First-principles data

VO(S₂O₇)(SO₄) (P-1) | r2SCAN+rVV10 | formation energy from the elements: -1.4 eV/atom
Gd2Be2GeO7 (P-421m) | r2SCAN shifted to the HSE06 gap | refractive index in the long-wavelength limit: 1.85 | ε∞: 3.43 | refractive index at a wavelength of 589 nm: 1.87 | static electronic birefringence: 0.031 | birefringence value (Δn) at λ = 589 nm: 0.034 | Abbe no.: 57